| Compound | Symmetry | Theory | Remark | Orientationally averaged effective hole mass (harmonic average) [m₀] |
|---|---|---|---|---|
| GaB4AsP3Sb | #1 | LDA | - | 0.312 |
| BaLaCuSe3 | #63 | PBEsol | - | 0.510 |
| TiZrPtSe6 | #149 | rVV10 | doubtful: the gap is so narrow that the bands may be inverted | 0.329 |
| HgPtCl6 | #12 | r2SCAN | - | 1.811 |